Calculated properties

Crystal; System; Functional; r(Ge–Cl) for the bond being broken [Å]; Mayer bond index of the breaking Ge···Cl bond; r(H–O) for the bond being broken [Å]; Mayer bond index of the breaking H···O bond; r_Ge–O (forming bond) [Å]; Mayer bond order of the forming Ge-O bond
first-order saddle point on the gas-phase protolysis pathway from GeCl2(OH)2 + H2O to GeCl(OH)3 + HCl; singlet PES; ωB97X-D3(BJ); 2.76; 0.41; 1.04; 0.74; 1.93; 0.65